compound	system	functional	remark	direction-averaged optical permittivity
monoclinic P21/c HfO$_{2}$ with 18.8% cation-site Ho doping and 4.69% of O sites vacant for charge compensation	zero external stress, random alloy modelled by one Hf$_{26}$Ho$_{6}$O$_{61}$ SQS	DFT-LDA	not checked against measurements	4.79
polar orthorhombic (Pca21) ZrO2 with Nd on 6.25% of the cation sites and compensating vacancies on 1.56% of the O sites	(111) film at -2% biaxial strain, one quasi-random Zr30Nd2O63 cell	DFT (r2SCAN)	not checked against measurements	4.97
tetragonal (P42/nmc) Hf0.25Zr0.75O2 with Sc on 12.5% of the cation sites and compensating vacancies on 3.12% of the O sites	stress-free, one quasi-random Zr21Hf7Sc4O62 cell	r²SCAN+rVV10	not checked against measurements	4.96
orthorhombic ZrO$_{2}$ (Pca21, No. 29) with 12.5% of its cations replaced by Al, one (001) cation plane being filled before the adjacent one is started, and 3.12% of its O sites left vacant to balance the charge	unstrained Zr$_{28}$Al$_{4}$O$_{62}$ supercell	DFT (r2SCAN)	not checked against measurements; the polar phase is strongly distorted	4.76
Si/Ti co-doped tetragonal HfO$_{2}$ (P42/nmc) with 6.25% Si and 6.25% Ti on the cation sites	zero external stress, random alloy modelled by one Hf$_{28}$Si$_{2}$Ti$_{2}$O$_{64}$ SQS	DFT (PBEsol)	not checked against measurements; the tetragonal cell is distorted, and is tetragonal only on average; the cell is held, and may deform if free	5.18
tetragonal (P42/nmc) ZrO2 with Y on 12.5% of the cation sites and compensating vacancies on 3.12% of the O sites	clamped to the polar phase's (001) plane at 0% biaxial strain, in its own lowest orientation, one quasi-random Zr28Y4O62 cell	DFT (r2SCAN)	not checked against measurements; the tetragonal cell is distorted, and is tetragonal only on average	4.87
monoclinic P21/c HfO$_{2}$ co-doped with Y (12.5%) and W (6.25%) on the cation sublattice	zero external stress, random alloy modelled by one Hf$_{26}$Y$_{4}$W$_{2}$O$_{64}$ SQS	DFT (r2SCAN)	not checked against measurements	4.62
monoclinic P21/c HfO$_{2}$ co-doped with Ca (3.12%) and Ta (6.25%) on the cation sublattice	zero external stress, random alloy modelled by one Hf$_{29}$Ta$_{2}$CaO$_{64}$ SQS	hybrid DFT (HSE06)	not checked against measurements	4.29
Ba/W co-doped tetragonal HfO$_{2}$ (P42/nmc) with 6.25% Ba and 6.25% W on the cation sites	zero external stress, random alloy modelled by one Hf$_{28}$Ba$_{2}$W$_{2}$O$_{64}$ SQS	DFT-LDA	not checked against measurements; the tetragonal cell is distorted, and is tetragonal only on average	5.28
monoclinic P21/c ZrO$_{2}$ co-doped with Sc (6.25%) and W (3.12%) on the cation sublattice	zero external stress, random alloy modelled by one Zr$_{29}$Sc$_{2}$WO$_{64}$ SQS	DFT (PBEsol)	not checked against measurements	5.36
polar orthorhombic (Pca21) ZrO$_{2}$ with C on 3.12% of the anion sites and compensating vacancies on 3.12% of the O sites	unstrained Zr$_{32}$C$_{2}$O$_{60}$ supercell	DFT-LDA	not checked against measurements	5.82
monoclinic P21/c HfO$_{2}$ with 6.25% cation-site Li doping and 4.69% of O sites vacant for charge compensation	zero external stress, random alloy modelled by one Hf$_{30}$Li$_{2}$O$_{61}$ SQS	hybrid DFT (HSE06)	not checked against measurements	4.10
La/P co-doped tetragonal Hf$_{0.5}$Zr$_{0.5}$O$_{2}$ (P42/nmc) with 3.12% La and 3.12% P on the cation sites	zero external stress, random alloy modelled by one Hf$_{15}$Zr$_{15}$LaPO$_{64}$ SQS	DFT (PBEsol)	not checked against measurements; the tetragonal cell is distorted, and is tetragonal only on average	5.27
monoclinic (P21/c) Hf0.5Zr0.5O2 with Gd on 12.5% of the cation sites and F on 6.25% of the anion sites	stress-free, one quasi-random Hf14Zr14Gd4O60F4 cell	hybrid DFT (HSE06)	not checked against measurements	4.21
monoclinic (P21/c) ZrO2 with Sc on 12.5% of the cation sites and W on 6.25% of the cation sites	stress-free, one quasi-random Zr26Sc4W2O64 cell	DFT (PBEsol)	not checked against measurements	5.43
polar orthorhombic (Pca21) HfO2 with Al on 12.5% of the cation sites and W on 6.25% of the cation sites	stress-free, one quasi-random Hf26Al4W2O64 cell	DFT-LDA	not checked against measurements	5.22
tetragonal (P42/nmc) HfO2 with Tm on 6.25% of the cation sites and compensating vacancies on 1.56% of the O sites	stress-free, one quasi-random Hf30Tm2O63 cell	DFT-LDA	not checked against measurements	5.17
polar orthorhombic (Pca21) Hf0.5Zr0.5O2 with Ag on 6.25% of the cation sites and compensating vacancies on 4.69% of the O sites	stress-free, one quasi-random Hf15Zr15Ag2O61 cell	DFT (PBEsol)	not checked against measurements	5.33
tetragonal (P42/nmc) HfO2 with Y on 12.5% of the cation sites and Mo on 6.25% of the cation sites	stress-free, one quasi-random Hf26Y4Mo2O64 cell	DFT (PBEsol)	not checked against measurements; the tetragonal cell is distorted, and is tetragonal only on average	5.26
Mg-doped polar orthorhombic Hf$_{0.75}$Zr$_{0.25}$O$_{2}$ (Pca2₁) with Mg on 6.25% of cation sites and charge-compensating vacancies on 3.12% of O sites	zero external stress, random alloy modelled by one Hf$_{23}$Zr$_{7}$Mg$_{2}$O$_{62}$ SQS	DFT (r2SCAN)	not checked against measurements	4.64
polar orthorhombic (Pca21) ZrO2 with La on 12.5% of the cation sites and W on 6.25% of the cation sites	stress-free, one quasi-random Zr26La4W2O64 cell	hybrid DFT (HSE06)	not checked against measurements	4.66
monoclinic P21/c HfO$_{2}$ co-doped with Sr (6.25%) and Mo (6.25%) on the cation sublattice	zero external stress, random alloy modelled by one Hf$_{28}$Sr$_{2}$Mo$_{2}$O$_{64}$ SQS	DFT-LDA	not checked against measurements	5.29
Al/V co-doped tetragonal Hf$_{0.5}$Zr$_{0.5}$O$_{2}$ (P42/nmc) with 9.38% Al and 9.38% V on the cation sites	zero external stress, random alloy modelled by one Hf$_{13}$Zr$_{13}$Al$_{3}$V$_{3}$O$_{64}$ SQS	hybrid DFT (HSE06)	not checked against measurements; the tetragonal cell is distorted, and is tetragonal only on average	4.55
C-substituted t-phase HfO$_{2}$ (space group P42/nmc), 1.56% of anion sites C, 1.56% of O sites vacant for charge compensation	unstrained Hf$_{32}$CO$_{62}$ supercell	r²SCAN+rVV10	not checked against measurements; the tetragonal cell is distorted, and is tetragonal only on average; the cell is held, and may deform if free; the atoms moved further after the cell was relaxed, which leaves some stress	4.84
tetragonal (P42/nmc) HfO2 with Se on 1.56% of the anion sites	stress-free, Hf32O63Se cell	r²SCAN+rVV10	not checked against measurements; the tetragonal cell is distorted, and is tetragonal only on average; the cell is held, and may deform if free	4.77
Sc-doped tetragonal (P42/nmc) ZrO$_{2}$ with Sc on 12.5% of cation sites and compensating vacancies on 3.12% of O sites	in-plane lattice fixed to the polar phase's (111) plane at -2% biaxial strain, most stable orientation of this phase, one Zr$_{28}$Sc$_{4}$O$_{62}$ special quasirandom structure	r²SCAN+rVV10	not checked against measurements	5.00
Y/V co-doped tetragonal Hf$_{0.5}$Zr$_{0.5}$O$_{2}$ (P42/nmc) with 9.38% Y and 9.38% V on the cation sites	zero external stress, random alloy modelled by one Hf$_{13}$Zr$_{13}$Y$_{3}$V$_{3}$O$_{64}$ SQS	r²SCAN+rVV10	not checked against measurements	5.02
Gd,Ge-codoped m-Hf$_{0.5}$Zr$_{0.5}$O$_{2}$ (P21/c), 6.25% Gd and 3.12% Ge per cation site, compensating V_O on 1.56% of O sites	zero external stress, random alloy modelled by one Zr$_{15}$Hf$_{14}$Gd$_{2}$GeO$_{63}$ SQS	r²SCAN+rVV10	not checked against measurements	4.65
polar Pca2₁ phase of HfO$_{2}$ with 9.38 cat.% Ga and 9.38 cat.% V	zero external stress, random alloy modelled by one Hf$_{26}$Ga$_{3}$V$_{3}$O$_{64}$ SQS	DFT (r2SCAN)	not checked against measurements	4.95
Sr/Nb co-doped tetragonal Hf$_{0.5}$Zr$_{0.5}$O$_{2}$ (P42/nmc) with 6.25% Sr and 12.5% Nb on the cation sites	zero external stress, random alloy modelled by one Hf$_{13}$Zr$_{13}$Nb$_{4}$Sr$_{2}$O$_{64}$ SQS	r²SCAN+rVV10	not checked against measurements; the tetragonal cell is distorted, and is tetragonal only on average	4.92
monoclinic P21/c HfO$_{2}$ with 18.8% cation-site Pr doping and 4.69% of O sites vacant for charge compensation	zero external stress, random alloy modelled by one Hf$_{26}$Pr$_{6}$O$_{61}$ SQS	DFT (PBEsol)	not checked against measurements	4.82
monoclinic (P21/c) Hf0.5Zr0.5O2 with Tb on 6.25% of the cation sites and compensating vacancies on 1.56% of the O sites	stress-free, one quasi-random Hf15Zr15Tb2O63 cell	hybrid DFT (HSE06)	not checked against measurements	4.32